DFT results

a-La₂₄.₉Al₁₁.₈Ba₄.₁O₅₉.₂ was studied in DFT-r2SCAN (remark: a learned potential made the glass), where its ε(0) equals 19.2.